Simulation summary

DFT-PBEsol predicts that the band of the Si-H stretch of SiH bonded to Ge and two Si (one mode per cell) at the reacting site before the step H* + Cl* → HCl(g) (at the two atoms of one dimer (Si-H and Ge-Cl)) on Si(001)-2×1 without spectator adsorbates (2.4 nm² cell) (remark: not checked against measurements) has an IIR per cell (E ⊥ surface) of 7.8 km/mol. rev-vdW-DF2 predicts that the band of the bend of OH bonded to Si (the lower in wavenumber of 2 such; one mode per cell) at the reacting site after the step O-HfCl3* + H2O → O-HfCl2(OH)* + HCl (earlier: HfCl4 binds at O-H and loses Cl as HCl) on α-cristobalite SiO2(101) surface with 4.9 single silanol groups per nm² (1.6 nm² cell) (remark: not checked against measurements; the product may have lower forms; less sure, as it couples to atoms that were held) has an IIR per cell (E ⊥ surface) of 34 km/mol.